Calculated properties

## CF3 adsorbed on Ru(0001), with a quarter layer of O in hcp hollows (2×2), coverage 0.99 per nm², intact
r2SCAN+rVV10 results
closest bonding distance of adsorbate C to surface Ru: 2.12 Å
largest Δd(C-F) on adsorption: 0.046 Å